First-principles data

transition-state theory on r²SCAN+rVV10 predicts that the reaction SiH2Cl2(g) → SiHCl2* + H* (dissociative adsorption) at two top atoms that face each other across a trough (bare Si and bare Si) on otherwise H-covered Si(110) (1.25 nm² cell) (remark: this method missed its lab check on barriers; a barrierless path may exist) has a lg(r/s⁻¹) per free surface site, gas → TS, 1 Torr, 400 °C of 3.1, a lg(r/s⁻¹) per free surface site, gas → TS, 1 Torr, 600 °C of 2.8, a lg(r/s⁻¹) per free surface site, gas → TS, 1 Torr, 800 °C of 2.7 and a lg(r/s⁻¹) per free surface site, gas → TS, 1 Torr, 1000 °C of 2.7.
transition-state theory on rev-vdW-DF2//r²SCAN+rVV10 gives the reaction N-Zr(NH2)2(NMe2)* + NH3 → N-Zr(NH2)3* + HNMe2 (co-reactant's ligand exchange; following N-H* + Zr(NMe2)4 → N-Zr(NMe2)3* + HNMe2 and then N-Zr(NMe2)3* + NH3 → N-Zr(NH2)(NMe2)2* + HNMe2 and then N-Zr(NH2)(NMe2)2* + NH3 → N-Zr(NH2)2(NMe2)* + HNMe2; the grafted Zr is bonded to one N, one NH and one NH2 of the surface) on (0001) face of β-Si3N4 bearing 6.0 NH2 and 6.0 NH per 100 Å² (periodic cell with a 1.50 nm² cross section) (remark: r2SCAN+rVV10 missed its lab check on barriers; the products lie above the transition state) a log_10 r for barrier crossing from the gas phase (r in s⁻¹ per unoccupied site, p = 1 Torr, T = 100 °C) of 0.3, a log_10 r for barrier crossing from the gas phase (r in s⁻¹ per unoccupied site, p = 1 Torr, T = 200 °C) of 0.7, a log_10 r for barrier crossing from the gas phase (r in s⁻¹ per unoccupied site, p = 1 Torr, T = 300 °C) of 0.9, a log_10 r for barrier crossing from the gas phase (r in s⁻¹ per unoccupied site, p = 1 Torr, T = 400 °C) of 1.1, a log10 of the rate constant (s⁻¹) for reaction from the adsorbed state at 100 °C of 3.0 and a log10 of the rate constant (s⁻¹) for reaction from the adsorbed state at 200 °C of 5.0.
transition-state theory on ωB97M-V//r²SCAN+rVV10 predicts that the etch step CH3Cl(g) → CH3 (on 1 S) + Cl (on 1 Zn) (CH3Cl breaking its C-Cl bond) on zinc blende ZnS(110), unpassivated (lateral cell area of 1.22 nm²) (remark: not checked against measurements) has a log10 of the pseudo-first-order rate constant in s⁻¹ per free site, from the gas at 1 Torr and 25 °C of -10.0, a log10 of the pseudo-first-order rate constant in s⁻¹ per free site, from the gas at 1 Torr and 250 °C of -4.9, a log10 of the pseudo-first-order rate constant in s⁻¹ per free site, from the gas at 1 Torr and 600 °C of -2.0, a log10 of the rate constant (s⁻¹) from the adsorbed state at 25 °C of -8.7, a log10 of the rate constant (s⁻¹) from the adsorbed state at 250 °C of 0.2 and a log10 of the rate constant (s⁻¹) from the adsorbed state at 600 °C of 4.9.
transition-state theory on HSE06-D3(BJ)//r²SCAN+rVV10 predicts that the ligand transfer F* + SiH4 → H* + SiH3F, which hands H to a top Hf atom (originally bonded to 5 F and 3 O) on HfO2(-111) (monoclinic, fluorinated surface, 18.3 F/nm²) (lateral cell area of 1.31 nm²) (remark: r2SCAN+rVV10 missed its lab check on barriers; the products lie above the transition state; the starting site has a lower form; the surface is metastable, as it has a lower form) has a log10 of the pseudo-first-order rate constant in s⁻¹ per free site, from the gas at 1 Torr and 150 °C of -7.7, a log10 of the pseudo-first-order rate constant in s⁻¹ per free site, from the gas at 1 Torr and 250 °C of -5.9, a log10 of the pseudo-first-order rate constant in s⁻¹ per free site, from the gas at 1 Torr and 350 °C of -4.6, a log10 of the rate constant (s⁻¹) from the adsorbed state at 150 °C of -1.8, a log10 of the rate constant (s⁻¹) from the adsorbed state at 250 °C of 0.6 and a log10 of the rate constant (s⁻¹) from the adsorbed state at 350 °C of 2.3.
transition-state theory on rev-vdW-DF2//r²SCAN+rVV10 gives the reaction O-P(NMe2)2* + H2O → O-P(NMe2)(OH)* + HNMe2 (co-reactant's ligand exchange; following O-H* + P(NMe2)3 → O-P(NMe2)2* + HNMe2; the grafted P is bonded to one O of the surface) on (101)-oriented alpha-cristobalite SiO2 with a silanol number of 4.9 OH/nm2 (all single silanols) (periodic cell with a 1.63 nm² cross section) (remark: r2SCAN+rVV10 missed its lab check on barriers; a higher saddle may lie on the way; a lower path may exist) a log_10 r for barrier crossing from the gas phase (r in s⁻¹ per unoccupied site, p = 1 Torr, T = 100 °C) of -7.6, a log_10 r for barrier crossing from the gas phase (r in s⁻¹ per unoccupied site, p = 1 Torr, T = 200 °C) of -5.4, a log_10 r for barrier crossing from the gas phase (r in s⁻¹ per unoccupied site, p = 1 Torr, T = 300 °C) of -3.9, a log_10 r for barrier crossing from the gas phase (r in s⁻¹ per unoccupied site, p = 1 Torr, T = 400 °C) of -2.8, a log10 of the rate constant (s⁻¹) for reaction from the adsorbed state at 100 °C of -6.2 and a log10 of the rate constant (s⁻¹) for reaction from the adsorbed state at 200 °C of -2.0.
transition-state theory on rev-vdW-DF2//r²SCAN+rVV10 predicts that the ligand transfer F* + SiCl3(CH3) → Cl* + SiFCl2(CH3), which hands Cl to a top Al atom (originally bonded to 5 F) on 5-coordinate surface site on α-AlF3(01-12) (lateral cell area of 1.92 nm²) (remark: r2SCAN+rVV10 missed its lab check on barriers; the products lie above the transition state) has a log10 of the pseudo-first-order rate constant in s⁻¹ per free site, from the gas at 1 Torr and 150 °C of 3.5, a log10 of the pseudo-first-order rate constant in s⁻¹ per free site, from the gas at 1 Torr and 250 °C of 2.8, a log10 of the pseudo-first-order rate constant in s⁻¹ per free site, from the gas at 1 Torr and 350 °C of 2.4, a log10 of the rate constant (s⁻¹) from the adsorbed state at 150 °C of 8.2, a log10 of the rate constant (s⁻¹) from the adsorbed state at 250 °C of 8.9 and a log10 of the rate constant (s⁻¹) from the adsorbed state at 350 °C of 9.4.
transition-state theory on r²SCAN+rVV10 gives the reaction H2 → H* + H* (dissociative adsorption) on clean gold (111) surface (1.16 nm² slab cell) (remark: this method missed its lab check on barriers) a lg(r/s⁻¹) per free surface site, gas → TS, 1 Torr, 100 °C of -5.5, a lg(r/s⁻¹) per free surface site, gas → TS, 1 Torr, 200 °C of -3.4, a lg(r/s⁻¹) per free surface site, gas → TS, 1 Torr, 300 °C of -2.0 and a lg(r/s⁻¹) per free surface site, gas → TS, 1 Torr, 400 °C of -1.1.
transition-state theory on rev-vdW-DF2//r²SCAN+rVV10 predicts that the reaction Bi(CH3)3(g) → Bi(CH3)2* + CH3* (dissociative adsorption; Bi(CH3)2 goes to the In atom and CH3 to the P atom) at the two atoms of one dimer (bare In and bare P) on clean InP(001)-(2×4), heterodimer-terminated (periodic cell with a 2.77 nm² cross section) (remark: r2SCAN+rVV10 missed its lab check on barriers) has a log_10 r for barrier crossing from the gas phase (r in s⁻¹ per unoccupied site, p = 1 Torr, T = 400 °C) of -9.4, a log_10 r for barrier crossing from the gas phase (r in s⁻¹ per unoccupied site, p = 1 Torr, T = 550 °C) of -7.3, a log_10 r for barrier crossing from the gas phase (r in s⁻¹ per unoccupied site, p = 1 Torr, T = 700 °C) of -5.8, a log10 of the rate constant (s⁻¹) for reaction from the adsorbed state at 400 °C of -1.7, a log10 of the rate constant (s⁻¹) for reaction from the adsorbed state at 550 °C of 0.9 and a log10 of the rate constant (s⁻¹) for reaction from the adsorbed state at 700 °C of 2.8.
transition-state theory on ωB97M-V//r²SCAN+rVV10 with a CCSD(T) cluster correction gives the reaction H(g) + Cl* → HCl(g) (abstraction by a radical) at a surface C atom on otherwise H-saturated diamond(001)-2×1 slab (H bonded to a neighbouring C, A = 1.01 nm² per cell) (remark: r2SCAN+rVV10 missed its lab check on barriers) a lg(r/s⁻¹) per free surface site, gas → TS, 1 Torr, 700 °C of 4.3, a lg(r/s⁻¹) per free surface site, gas → TS, 1 Torr, 900 °C of 4.6 and a lg(r/s⁻¹) per free surface site, gas → TS, 1 Torr, 1100 °C of 4.8.
transition-state theory on r²SCAN+rVV10 gives the etch step (*Ge)GeHF2 + H2O(g) → *GeH + GeHF2(OH)(g) (H2O breaking the last Ge-Ge back bond) on Ge(111), with one H on each top Ge atom (1.25 nm² cell) (remark: this method missed its lab check on barriers) a common logarithm of the rate in s⁻¹ per empty site for crossing the barrier from the gas at 1 Torr and 25 °C of -20.9, a common logarithm of the rate in s⁻¹ per empty site for crossing the barrier from the gas at 1 Torr and 250 °C of -10.7, a common logarithm of the rate in s⁻¹ per empty site for crossing the barrier from the gas at 1 Torr and 600 °C of -5.1, a log10 of the rate constant in s⁻¹ for reaction from the adsorbed state at 25 °C of -16.5, a log10 of the rate constant in s⁻¹ for reaction from the adsorbed state at 250 °C of -4.4 and a log10 of the rate constant in s⁻¹ for reaction from the adsorbed state at 600 °C of 2.1.
transition-state theory on HSE06-D3(BJ)//r²SCAN+rVV10 predicts that the etch step (*Ge)(*Si)(*SiH)GeH + HF(g) → (*Ge)(*SiH)GeHF + *SiH (HF breaking the Ge-Si back bond) on (2×1)-reconstructed Si0.5Ge0.5(100) surface with each dimer atom terminated by one hydrogen atom (reacting Ge (pre-reaction bonds Ge–H 1.54, Ge–Si 2.40/2.46, Ge–Ge 2.44 Å), 2.40 Å bond broken, 1.22 nm² slab cell) (remark: r2SCAN+rVV10 missed its lab check on barriers; one random arrangement of the alloy) has a common logarithm of the rate in s⁻¹ per empty site for crossing the barrier from the gas at 1 Torr and 25 °C of -25.9, a common logarithm of the rate in s⁻¹ per empty site for crossing the barrier from the gas at 1 Torr and 250 °C of -13.4, a common logarithm of the rate in s⁻¹ per empty site for crossing the barrier from the gas at 1 Torr and 600 °C of -6.6, a log10 of the rate constant in s⁻¹ for reaction from the adsorbed state at 25 °C of -19.8 and a log10 of the rate constant in s⁻¹ for reaction from the adsorbed state at 250 °C of -6.2.
transition-state theory on r²SCAN+rVV10 predicts that the reaction O-Ta(NMe2)4* + H2O → O-Ta(NMe2)3(OH)* + HNMe2 (co-reactant's ligand exchange; following O-H* + Ta(NMe2)5 → O-Ta(NMe2)4* + HNMe2; the grafted Ta is bonded to one O and one OH of the surface) on a-Ta2O5 with 4.7 OH/nm² (1.27 nm² slab cell) (remark: this method missed its lab check on barriers; a barrierless path may exist; one patch of a glass that a learned potential made; the products lie above the transition state) has a lg(r/s⁻¹) per free surface site, gas → TS, 1 Torr, 100 °C of 4.0, a lg(r/s⁻¹) per free surface site, gas → TS, 1 Torr, 200 °C of 3.5, a lg(r/s⁻¹) per free surface site, gas → TS, 1 Torr, 300 °C of 3.2 and a lg(r/s⁻¹) per free surface site, gas → TS, 1 Torr, 400 °C of 2.9.
transition-state theory on r²SCAN+rVV10 gives the reaction H2O(g) → OH* + H* (dissociative adsorption) at two atoms of one trimer (bare As and bare As) on bare InAs(111)B surface in its (2×2) phase (1.92 nm² slab cell) (remark: this method missed its lab check on barriers) a lg(r/s⁻¹) per free surface site, gas → TS, 1 Torr, 400 °C of -6.4, a lg(r/s⁻¹) per free surface site, gas → TS, 1 Torr, 550 °C of -4.7, a lg(r/s⁻¹) per free surface site, gas → TS, 1 Torr, 700 °C of -3.5, a log10 of the rate constant in s⁻¹ from the adsorbed state at 400 °C of 0.5, a log10 of the rate constant in s⁻¹ from the adsorbed state at 550 °C of 2.4 and a log10 of the rate constant in s⁻¹ from the adsorbed state at 700 °C of 3.7.
transition-state theory on rev-vdW-DF2//r²SCAN+rVV10 predicts that the reaction H2(g) + C2H5* → H* + C2H6(g) (exchange with a surface group; the molecule's H atom bonds to the surface group's C atom, and the rest of the molecule stays on the surface) at a surface Al atom on otherwise H-covered AlN(0001) (H on three top atoms in four, a neighbouring Al bears H, 1.00 nm² cell) (remark: not checked against measurements; a higher saddle may lie on the way) has a lg(r/s⁻¹) per free surface site, gas → TS, 1 Torr, 1100 °C of 2.0, a lg(r/s⁻¹) per free surface site, gas → TS, 1 Torr, 1350 °C of 2.4 and a lg(r/s⁻¹) per free surface site, gas → TS, 1 Torr, 1600 °C of 2.7.
transition-state theory on HSE06-D3(BJ)//r²SCAN+rVV10 predicts that the reaction O-AlH2(NEtMe2)* + H2O → O-AlH(OH)(NEtMe2)* + H2 (co-reactant's ligand exchange; following O-H* + AlH3(NEtMe2) → O-AlH2(NEtMe2)* + H2; the grafted Al is bonded to one O and one OH of the surface) on hydroxylated (0001) surface of α-Al2O3 with a bridging OH density of 15.3 nm⁻² (1.37 nm² slab cell) (remark: r2SCAN+rVV10 missed its lab check on barriers; other bonds change too) has a lg(r/s⁻¹) per free surface site, gas → TS, 1 Torr, 100 °C of 3.9, a lg(r/s⁻¹) per free surface site, gas → TS, 1 Torr, 200 °C of 3.7, a lg(r/s⁻¹) per free surface site, gas → TS, 1 Torr, 300 °C of 3.6, a lg(r/s⁻¹) per free surface site, gas → TS, 1 Torr, 400 °C of 3.6, a log10 of the rate constant in s⁻¹ from the adsorbed state at 100 °C of 5.7 and a log10 of the rate constant in s⁻¹ from the adsorbed state at 200 °C of 7.2.
transition-state theory on r²SCAN+rVV10 gives the ligand transfer O* + SOBr2 → O-SOBr* + Br*, which hands Br to a top Mo atom (originally bonded to 6 O) on bare (010) surface of α-MoO3 (lateral cell area of 1.29 nm²) (remark: not checked against measurements; a higher saddle may lie on the way; a lower path may exist; the slab may be too thin) a log10 of the pseudo-first-order rate constant in s⁻¹ per free site, from the gas at 1 Torr and 150 °C of -15.5, a log10 of the pseudo-first-order rate constant in s⁻¹ per free site, from the gas at 1 Torr and 250 °C of -12.5, a log10 of the pseudo-first-order rate constant in s⁻¹ per free site, from the gas at 1 Torr and 350 °C of -10.5, a log10 of the rate constant (s⁻¹) from the adsorbed state at 150 °C of -7.3, a log10 of the rate constant (s⁻¹) from the adsorbed state at 250 °C of -3.6 and a log10 of the rate constant (s⁻¹) from the adsorbed state at 350 °C of -1.1.